First-principles data

compound & space group & theory & result \\
\hline
PtTlRbF$_6$ & #149 & r²SCAN shifted to the HSE06 gap & photon energy at which the direct absorption coefficient reaches 1 μm⁻¹ 4.15 eV; calculated onset energy in excess of the band gap E$_g$ 0.02 eV; photon energy at which the direct absorption coefficient reaches 10 μm⁻¹ 5.81 eV; direct absorption coefficient at 589 nm 0.00 per μm; ideal solar cell efficiency for a 0.5 μm thick absorber with direct absorption only 0.0 % \\
CuCd2V2O8 & P-1 & r²SCAN shifted to the HSE06 gap & photon energy at which the direct absorption coefficient reaches 1 μm⁻¹ 3.65 eV; calculated onset energy in excess of the band gap E$_g$ 0.06 eV; photon energy at which the direct absorption coefficient reaches 10 μm⁻¹ 3.65 eV; direct absorption coefficient at 589 nm 0.00 per μm; ideal solar cell efficiency for a 0.5 μm thick absorber with direct absorption only 0.5 % \\
KPtAgH6 & P312 & r2SCAN & H 1s orbital occupancy per atom 1.3; occupied H 1s band centre relative to the VBM -3.71 eV \\
Ra$_6$Se$_5$S & #12 & r²SCAN+rVV10 & energy above the ground-state hull 3 meV atom⁻¹; atomization energy per atom 4.47 eV/atom; density 6.37 g cm⁻³; formation energy E$_f$ calculated with spin–orbit coupling (SOC) -2.255 eV/atom \\
Ti$_5$C$_4$O & #12 & r2SCAN & stiffness matrix element C$_{44}$ 196 GPa; stiffness matrix element C$_{55}$ 192 GPa; stiffness matrix element C$_{66}$ 187 GPa; stiffness matrix element C$_{15}$ 1.2 GPa; stiffness matrix element C$_{25}$ -6.0 GPa; stiffness matrix element C$_{35}$ 0.3 GPa \\
TlLiGeF$_6$ & #149 & r²SCAN + SOC & hole-band spin splitting 1 meV; spin splitting of the conduction band 36 meV; conduction-band spin-splitting constant α 0.27 eV Å \\
AuPd$_4$Ca$_2$Sb$_3$ & #115 & r2SCAN & σ$_{abs}$/V for a small spherical nanoparticle in water at λ = 400–700 nm 29 μm²/μm³; σ$_{abs}$/V for a small spherical nanoparticle in water at λ = 700–1350 nm 7.0 μm²/μm³ \\
Chevrel-phase Mo$_6$NdSe$_8$ & - & r2SCAN & minimum Mo–Se interatomic distance 2.52 angstrom; minimum Nd–Se interatomic distance 2.89 angstrom \\